First-principles data

the reaction Ir(acac)3* → Ir(CH3C(O)CC(CH3)O)(acac)2* + H* on Ir(111) precovered with 7.4 Si per nm², 1.61 nm² cell, acac: acetylacetonate by RPBE//rev-vdW-DF2 → activation barrier from the adsorbed reactant 0.86 eV, energy of the transition state relative to the gas-phase reactant 0.74 eV, energy of the transition state less that on the clean surface, both relative to the gas -1.33 eV
Al(CH3CH(CH2)CH3)2F* → Al(CH3CH(CH2)CH3)F* + CH3CH(CH2)CH3* on the Al/Rh-terminated RhAl(110) surface by optB88-vdW//rev-vdW-DF2 (remark: the same calculation in rev-vdW-DF2 missed its lab check) → activation barrier from the adsorbed reactant 0.46 eV, energy of the transition state relative to the gas-phase reactant -1.78 eV
decomposition of chemisorbed or physisorbed CH3CH2CH2CH2 to surface-bound CH3CH2CH2CH and H on Al/Ir-terminated IrAl(110) by RPBE//rev-vdW-DF2 → activation barrier from the adsorbed reactant 0.46 eV
decomposition of adsorbed Si3H8 to adsorbed SiH3SiH2 and SiH3 over Ni/Si-terminated NiSi(111) with 2.6 preadsorbed silicon atoms per square nanometer, periodic surface cell of 1.16 square nanometres by rev-vdW-DF2 (remark: this method missed its lab check on clean surfaces' barriers; DFT didn't follow the whole path) → activation barrier from the adsorbed reactant 0.55 eV, reverse activation barrier from the separately adsorbed products 1.54 eV, energy of the transition state relative to the gas-phase reactant 0.03 eV, energy of the transition state less that on the clean surface, both relative to the gas 0.10 eV
reaction Rh(C2H4)(Cp)* → Rh(Cp)* + C2H4* on Rh(211) by r2SCAN+rVV10//rev-vdW-DF2 (remark: the same calculation in rev-vdW-DF2 missed its lab check; the slab's lower magnetic state isn't used) → activation barrier from the adsorbed reactant 0.31 eV
BCl* → B* + Cl* on Mo(321) by RPBE//rev-vdW-DF2 → activation barrier from the adsorbed reactant 0.03 eV
the reaction Al(CH3)BrCl* → AlBrCl* + CH3* on Al-terminated Al3Ta(110) by optB88-vdW//rev-vdW-DF2 (remark: the same calculation in rev-vdW-DF2 missed its lab check; the saddle has no imaginary mode on a rigid slab) → activation barrier from the adsorbed reactant 0.83 eV, energy of the transition state relative to the gas-phase reactant -1.20 eV
reaction Ru(C2H4)Cp(CO)2* → RuCp(CO)2* + C2H4* on Ru(0001) by r2SCAN+rVV10//rev-vdW-DF2 (remark: the same calculation in rev-vdW-DF2 missed its lab check; the barrier may be far too high, as the path may not begin at the reactant's lowest pose) → activation barrier from the adsorbed reactant 1.14 eV
reaction Ti(CH3)2Cp2* → Ti(CH3)2(Cp)* + (Cp)* on Al-terminated Al3Ti(110) by r2SCAN+rVV10//rev-vdW-DF2 (remark: the same calculation in rev-vdW-DF2 missed its lab check; may include the slab's own magnetism; it probably has a faster way to split; only an estimate, as no saddle converged) → activation barrier from the adsorbed reactant 1.92 eV, energy of the transition state relative to the gas-phase reactant 1.24 eV
elementary step CHCHCCCH* → CHCHC* + CHC* on CoSi(100) with mixed Co/Si termination by rev-vdW-DF2 (remark: this method missed its lab check) → activation barrier from the adsorbed reactant 1.19 eV
AlH2F(ads) → AlH2(ads) + F(ads) on Al-terminated γ-TiAl(110) by optB88-vdW//rev-vdW-DF2 (remark: the same calculation in rev-vdW-DF2 missed its lab check; a bond is so stretched that an adsorbate may be little more than its pieces) → activation barrier from the adsorbed reactant 0.56 eV
reaction Sc(CH3CH(CH2)CH3)Br2* → Sc(CH3C(CH2)CH3)Br2* + H* on Al/Sc-terminated Al3Sc(111) by RPBE//rev-vdW-DF2 (remark: the barrier may be too low, as DFT didn't follow the whole path) → activation barrier from the adsorbed reactant 0.70 eV
Mo(CO)* → Mo* + CO* step on silicon-terminated tetragonal MoSi2(112) by optB88-vdW//rev-vdW-DF2 (remark: the same calculation in rev-vdW-DF2 missed its lab check; the top lies below the separated reactants or products) → activation barrier from the adsorbed reactant 1.18 eV
the reaction TaI3* → TaI2* + I* on Si-terminated TaSi2(10-12) by rev-vdW-DF2 (remark: this method missed its lab check; the surface itself rearranges) → activation barrier from the adsorbed reactant 0.16 eV
the reaction HI* → H* + I* on Si-terminated IrSi(011) (axes b < a < c) by optB88-vdW//rev-vdW-DF2 (remark: the same calculation in rev-vdW-DF2 missed its lab check; the saddle is mainly another motion than the bond's breaking) → activation barrier from the adsorbed reactant 0.09 eV, energy of the transition state relative to the gas-phase reactant -0.35 eV
the reaction SiH2I2* → SiHI2* + H* on Si-terminated CoSi2(111) precovered with 4.0 (Cp) per nm², 1.49 nm² cell by rev-vdW-DF2 (remark: this method missed its lab check on clean surfaces' barriers) → activation barrier from the adsorbed reactant 0.92 eV, energy of the transition state relative to the gas-phase reactant 0.37 eV
reaction Zr(MeCp)* → Zr(cyclo[C(CH2)CHCHCHCH])* + H* on Si-terminated ZrSi2(021) (axes c < a < b) by optB88-vdW//rev-vdW-DF2 (remark: the same calculation in rev-vdW-DF2 missed its lab check; the barrier may be too low, as DFT didn't follow the whole path) → activation barrier from the adsorbed reactant 1.27 eV
formation of cyclo[CH(SiCl2)CHCHCHCH]* and Cl* from cyclo[CH(SiCl3)CHCHCHCH]* on the Sc/Si-terminated ScSi(010) slab (bulk axes c < a < b) by RPBE//rev-vdW-DF2 → activation barrier from the adsorbed reactant 0.25 eV, energy of the transition state relative to the gas-phase reactant -0.02 eV
cleavage of Si(CH3)(OC(CH3)(CHC(CH3)(O))) adsorbed on Co(0001) into surface-bound SiOC(CH3)(CHC(CH3)(O)) and CH3 fragments by r2SCAN+rVV10//rev-vdW-DF2 (remark: the same calculation in rev-vdW-DF2 missed its lab check) → activation barrier from the adsorbed reactant 2.17 eV
dissociation of adsorbed CCHCHCHC into adsorbed CHCHC and CHC on the Si-terminated NiSi2(111) surface by optB88-vdW//rev-vdW-DF2 (remark: the same calculation in rev-vdW-DF2 missed its lab check; the surface itself rearranges) → activation barrier from the adsorbed reactant 1.27 eV
elementary step Al(C2H5)2Cl* → Al(C2H5)Cl* + C2H5* on NiAl(110) with mixed Al/Ni termination by optB88-vdW//rev-vdW-DF2 (remark: the same calculation in rev-vdW-DF2 missed its lab check) → activation barrier from the adsorbed reactant 0.26 eV, energy of the transition state relative to the gas-phase reactant -1.15 eV
the reaction CH3Br* → CH3* + Br* on Si-terminated TiSi(210) (axes b < c < a) by optB88-vdW//rev-vdW-DF2 (remark: the same calculation in rev-vdW-DF2 missed its lab check) → activation barrier from the adsorbed reactant 0.73 eV, energy of the transition state relative to the gas-phase reactant -0.11 eV
formation of SiBr2* and an adsorbed hydrogen atom from SiHBr2* on silicon-terminated C49-type TiSi2(021) (Miller indices for a < c < b) by r2SCAN+rVV10//rev-vdW-DF2 (remark: the same calculation in rev-vdW-DF2 missed its lab check) → activation barrier from the adsorbed reactant 0.52 eV
loss of one H atom from adsorbed CH3CH2CH2CH3 to the W(110) surface, leaving CH3CH2CH2CH2* and H* by optB88-vdW//rev-vdW-DF2 (remark: the same calculation in rev-vdW-DF2 missed its lab check) → activation barrier from the adsorbed reactant 0.76 eV, energy of the transition state relative to the gas-phase reactant 0.21 eV
the reaction Ti(N(CH3)2)2(NH3)* → Ti(N(CH3)2)(NH3)* + N(CH3)2* on N/Ti-terminated TiN(100) by r2SCAN+rVV10//rev-vdW-DF2 (remark: the same calculation in rev-vdW-DF2 missed its lab check; a lower path, on which other bonds change too, may exist) → activation barrier from the adsorbed reactant 1.78 eV
elementary step cyclo[CH(CH2CH3)CH2CH2CH2CH2]* → cyclo[C(CH2CH3)CH2CH2CH2CH2]* + H* on the Ni(111) surface by rev-vdW-DF2 (remark: this method missed its lab check) → activation barrier from the adsorbed reactant 1.01 eV, energy of the transition state relative to the gas-phase reactant 0.27 eV
the reaction CH2NC* → CH2* + CN* on Ru/Si-terminated CsCl-type RuSi(110) by rev-vdW-DF2 (remark: this method missed its lab check) → activation barrier from the adsorbed reactant 0.96 eV
reaction HMe-amd* → Me-amd* + H* on Al-terminated θ-CuAl2(001), HMe-amd: N,N'-dimethylacetamidine, Me-amd: N,N'-dimethylacetamidinate by rev-vdW-DF2 (remark: this method missed its lab check) → activation barrier from the adsorbed reactant 1.00 eV, energy of the transition state relative to the gas-phase reactant -1.12 eV
bond cleavage in CH3C* yielding CH2C* + H* on ε-TaN(10-11) terminated by N atoms by rev-vdW-DF2 (remark: this method missed its lab check; the barrier may be too low, as DFT didn't follow the whole path; the saddle is mainly another motion than the bond's breaking) → activation barrier from the adsorbed reactant 0.83 eV
the reaction SiI* → I* + Si* on Si-terminated MnP-type RhSi(011) (axes b < a < c) by RPBE//rev-vdW-DF2 → activation barrier from the adsorbed reactant 0.21 eV
breakdown of P(CH3)3 already adsorbed on copper (111) into P(CH3)2* and CH3* by optB88-vdW//rev-vdW-DF2 (remark: the same calculation in rev-vdW-DF2 missed its lab check) → activation barrier from the adsorbed reactant 1.71 eV, energy of the transition state relative to the gas-phase reactant 0.20 eV
reaction MoH2(Cp)* → MoH(Cp)* + H* on Mo/N-terminated β-Mo2N(001) by optB88-vdW//rev-vdW-DF2 (remark: the same calculation in rev-vdW-DF2 missed its lab check) → activation barrier from the adsorbed reactant 0.38 eV